{"compound": "Ta2WN3", "space_group": "R32", "method": "DFT (r2SCAN)", "remark": "doubtful: it includes the strain energy of another functional's geometry", "energy of mixing from WN and TaN in the P-6m2 structure [meV/atom]": -11.84}